We ran SCAN+rVV10 on Au$_3$AgZr$_8$Hf$_4$ (I4/mmm) (remark: doubtful: it includes the strain energy of another functional's geometry) and found that its E$_{mix}$ (ref. HfZr$_2$Ag and HfZr$_2$Au, both P4/mmm) is -2.198 meV per atom.